First-principles data

[r2SCAN+rVV10 on rev-vdW-DF2 geometries] unmodified GaN (10-10) surface, ordered monolayer of the carboxylic acid C13H23F3O2 (R-COOH → RCOO* + H*, R = 12,12,12-trifluorododecyl, H* on a surface anion), 2.43 molecules/nm², 2 per cell (remark: not checked against measurements): energy of reaction per attached molecule starting from the unfunctionalised substrate and the gas (negative if downhill) = -4.64 eV